First-principles data

When D022 HfGa3 in I4/mmm is calculated with r²SCAN, the D_calc is 9.58 g cm⁻³, the energy above the lowest-energy combination of other phases is -36 meV per atom and the electronic DOS g(E_F) is 0.24 per eV per atom.

When tetragonal ZrTi2Bi in P4_2/mmc is calculated with r²SCAN, the D_calc is 8.07 g cm⁻³, the energy above the lowest-energy combination of other phases is 143 meV per atom, the cohesive energy of the solid is 4.51 eV/atom and the electronic DOS g(E_F) is 1.06 per eV per atom.

We ran r²SCAN on rutile-type rhodium dioxide and found that its D_calc is 7.18 g cm⁻³, its energy above the lowest-energy combination of other phases is -206 meV per atom, its cohesive energy of the solid is 4.66 eV/atom and its electronic DOS g(E_F) is 0.44 per eV per atom. Experiment gives RhO2 (P42/mnm) a density of 7.2 g/cm³ (tetragonal, 298 K).

When tetragonal MgCoGe in P4/nmm is calculated with r²SCAN, the D_calc is 5.69 g cm⁻³, the energy above the lowest-energy combination of other phases is -1 meV per atom, the cohesive energy of the solid is 3.65 eV/atom and the electronic DOS g(E_F) is 0.41 per eV per atom.

We ran r²SCAN on monoclinic CuGe2P3 in Cc and found that its D_calc is 4.37 g cm⁻³, its energy above the lowest-energy combination of other phases is -37 meV per atom and its cohesive energy of the solid is 3.78 eV/atom. Experiment gives CuGe2P3 (phase not stated) a density of 4.318 g/cm³.

When CoBe3 in I4/mmm is calculated with r²SCAN, the D_calc is 4.29 g cm⁻³, the energy above the lowest-energy combination of other phases is -42 meV per atom, the cohesive energy of the solid is 4.25 eV/atom and the electronic DOS g(E_F) is 0.10 per eV per atom.

When ilmenite nickel titanate in R-3 is calculated with r²SCAN, the D_calc is 5.13 g cm⁻³, the energy above the lowest-energy combination of other phases is -7 meV per atom and the cohesive energy of the solid is 6.05 eV/atom. Experiment gives it a density of 5 g/cm³ (hexagonal, 298 K).

When Ta3V7Si6 in P-62m is calculated with r²SCAN, the D_calc is 7.97 g cm⁻³, the energy above the lowest-energy combination of other phases is 21 meV per atom, the cohesive energy of the solid is 5.91 eV/atom and the electronic DOS g(E_F) is 0.54 per eV per atom.

When tetragonal YNbGe in P4/nmm is calculated with r²SCAN, the D_calc is 6.62 g cm⁻³, the energy above the lowest-energy combination of other phases is -37 meV per atom, the cohesive energy of the solid is 5.56 eV/atom and the electronic DOS g(E_F) is 0.33 per eV per atom.

We ran r2SCAN+rVV10 on rhombohedral LaGdO2 in R-3m and found that its D_calc is 8.66 g cm⁻³, its energy above the lowest-energy combination of other phases is 1 meV per atom, its cohesive energy of the solid is 6.69 eV/atom and its electronic DOS g(E_F) is 0.29 per eV per atom.

We ran r²SCAN on L12 triiron aluminide and found that its D_calc is 6.68 g cm⁻³, its energy above the lowest-energy combination of other phases is 12 meV per atom, its cohesive energy of the solid is 4.57 eV/atom and its electronic DOS g(E_F) is 0.38 per eV per atom. Measurements on Fe3Al (DO3, Fm-3m) find a density of 6.72 g/cm³ (listed for Cr-containing Fe3Al (about 5% Cr, minor Mo, Nb, Zr, B)).

When orthorhombic NbV2C in Cmcm is calculated with r²SCAN, the D_calc is 7.23 g cm⁻³, the energy above the lowest-energy combination of other phases is 26 meV per atom and the electronic DOS g(E_F) is 0.43 per eV per atom.

We ran r2SCAN+rVV10 on K2Sn2O3 in I213 and found that its D_calc is 4.26 g cm⁻³, its energy above the lowest-energy combination of other phases is -50 meV per atom and its cohesive energy of the solid is 4.11 eV/atom. When K2Sn2O3 (rhombohedral, R-3m) is measured, the density is 3.98 g/cm³.

We ran r2SCAN+U on ludwigite-type Cu2FeO2(BO3) and found that its D_calc is 5.15 g cm⁻³ and its energy above the lowest-energy combination of other phases is 19 meV per atom.

When orthorhombic BaZn2O3 in Immm is calculated with r²SCAN, the D_calc is 6.59 g cm⁻³, the energy above the lowest-energy combination of other phases is 23 meV per atom and the cohesive energy of the solid is 4.28 eV/atom.

When tetragonal MgBeSi2P4 in I-4 is calculated with r²SCAN, the D_calc is 2.36 g cm⁻³, the energy above the lowest-energy combination of other phases is 54 meV per atom and the cohesive energy of the solid is 3.98 eV/atom.

We ran r2SCAN+rVV10 on HgZn2Te3 in Cc and found that its D_calc is 6.57 g cm⁻³, its energy above the lowest-energy combination of other phases is 4 meV per atom and its cohesive energy of the solid is 2.34 eV/atom.

When cubic Ga4SbAs3 in P-43m is calculated with r2SCAN+rVV10, the D_calc is 5.42 g cm⁻³, the energy above the lowest-energy combination of other phases is 29 meV per atom and the cohesive energy of the solid is 3.37 eV/atom.

We ran PBEsol on tetragonal Y2Mg2Ti in I4/mmm and found that its D_calc is 3.72 g cm⁻³, its energy above the lowest-energy combination of other phases is 122 meV per atom and its electronic DOS g(E_F) is 0.62 per eV per atom.

When orthorhombic Mn3Al2B2 in Cmmm is calculated with r²SCAN, the D_calc is 5.22 g cm⁻³, the energy above the lowest-energy combination of other phases is 33 meV per atom, the cohesive energy of the solid is 4.53 eV/atom and the electronic DOS g(E_F) is 0.38 per eV per atom.

We ran r2SCAN+U on InV2O5 in Cmcm and found that its D_calc is 5.08 g cm⁻³, its energy above the lowest-energy combination of other phases is 50 meV per atom and its electronic DOS g(E_F) is 0.20 per eV per atom.

We ran r²SCAN on NaFe6Ge6 in Immm and found that its D_calc is 7.30 g cm⁻³, its energy above the lowest-energy combination of other phases is 28 meV per atom, its cohesive energy of the solid is 4.08 eV/atom and its electronic DOS g(E_F) is 0.37 per eV per atom.

When rhombohedral Ca7Hf(BO3)6 in R-3 is calculated with r²SCAN, the D_calc is 3.43 g cm⁻³, the energy above the lowest-energy combination of other phases is 15 meV per atom and the cohesive energy of the solid is 6.56 eV/atom.

When orthorhombic YCo2B6 in Immm is calculated with r²SCAN, the D_calc is 5.72 g cm⁻³, the energy above the lowest-energy combination of other phases is 40 meV per atom, the cohesive energy of the solid is 6.09 eV/atom and the electronic DOS g(E_F) is 0.26 per eV per atom.

When Ca4As2S in I-42d is calculated with r²SCAN, the D_calc is 3.30 g cm⁻³, the energy above the lowest-energy combination of other phases is 17 meV per atom and the cohesive energy of the solid is 4.10 eV/atom.

When orthorhombic CsK2Au7 in Amm2 is calculated with r²SCAN, the D_calc is 9.67 g cm⁻³, the energy above the lowest-energy combination of other phases is 4 meV per atom, the cohesive energy of the solid is 2.95 eV/atom and the electronic DOS g(E_F) is 0.23 per eV per atom.

We ran r²SCAN on tetragonal Mn2FeAl3 in P4/mmm and found that its D_calc is 5.15 g cm⁻³, its energy above the lowest-energy combination of other phases is 17 meV per atom, its cohesive energy of the solid is 3.94 eV/atom and its electronic DOS g(E_F) is 0.48 per eV per atom.

We ran r²SCAN on tetragonal SrCo4B4 in P4_2/n and found that its D_calc is 6.45 g cm⁻³, its energy above the lowest-energy combination of other phases is 38 meV per atom, its cohesive energy of the solid is 5.30 eV/atom and its electronic DOS g(E_F) is 0.32 per eV per atom.

We ran r²SCAN on tetragonal V4Mo3Al in P4/mmm and found that its D_calc is 7.52 g cm⁻³, its energy above the lowest-energy combination of other phases is 42 meV per atom, its cohesive energy of the solid is 5.06 eV/atom and its electronic DOS g(E_F) is 0.55 per eV per atom.

When tetragonal YMnB in P4/nmm is calculated with r²SCAN, the D_calc is 5.11 g cm⁻³, the energy above the lowest-energy combination of other phases is 50 meV per atom, the cohesive energy of the solid is 4.83 eV/atom and the electronic DOS g(E_F) is 0.53 per eV per atom.

We ran r²SCAN on orthorhombic Ba3CaO4 in Amm2 and found that its D_calc is 5.34 g cm⁻³, its energy above the lowest-energy combination of other phases is 103 meV per atom and its cohesive energy of the solid is 5.22 eV/atom.

We ran r2SCAN+U on tetragonal Cs2KMnF6 in I4/mmm and found that its D_calc is 4.26 g cm⁻³ and its energy above the lowest-energy combination of other phases is -27 meV per atom. When it is measured, the density is 4.24 g/cm³ (powder, pycnometry).